DFT results

[ωB97M-V//r²SCAN+rVV10] Si(111), with one Cl on each top Si atom, etch step (*Si)SiCl3 + HCl(g) → *SiH + SiCl4(g) (HCl breaking the last Si-Si back bond; once the site has reacted with 2 HCl), 1.15 nm² cell (remark: not checked against measurements; includes the strain of a crowded layer): reactant adsorption energy before reaction (negative means binding) = -0.16 eV, ΔE_rxn (separated reactants → separated products) = -2.64 eV
[ωB97M-V//r²SCAN+rVV10 with a CCSD(T) cluster correction] (2×1)-reconstructed Si0.5Ge0.5(100) surface with each dimer atom capped by a single hydrogen atom, reaction Si-H* + ZnEt2 → Si-ZnEt* + C2H6 (ligand exchange on a hydrogen-ended surface), 1.22 nm² cell (remark: not checked against measurements; one random arrangement of the alloy): reactant adsorption energy (negative if bound) = -0.60 eV, ΔE_rxn from the separated reactants to the separated products = -1.05 eV, product-complex energy relative to the separated reactants (products adsorbed, not yet desorbed) = -1.36 eV, desorption energy of the gaseous product = 0.31 eV
[r²SCAN+rVV10] (101) surface of α-cristobalite SiO2 with a single-silanol density of 4.9 nm⁻², etch step (*O)2SiF2 + SF4(g) → (*O)SiF3 + *OSF3 (SF4 breaking the Si-O back bond; once the site has reacted with 1 HF), 1.63 nm² cell (remark: not checked against measurements): E_ads of the reactant (negative if bound) = -0.54 eV, reaction energy from separated reactants to product = 0.31 eV, reaction energy E_rxn of product formation at the best site located, referenced to infinitely separated reactants = -0.15 eV